Calculations on orthorhombic Y3NS2 in Immm with r2SCAN meta-GGA yield a dip position in the reflection spectrum of 430 nm and a dip reflectance of 9 %. Calculations on tetragonal Mn5Si3O12 in I41/a with r²SCAN+U yield an occupation n_3d per Mn atom of 5.0, a centre of gravity of the occupied Mn 3d states with respect to the top of the valence band of -3.10 eV, an occupation n_3p per Si atom of 0.9, a centre of gravity of the occupied Si 3p states with respect to the top of the valence band of -5.63 eV, an occupation n_2p per O atom of 5.2 and a centre of gravity of the occupied O 2p states with respect to the top of the valence band of -4.13 eV.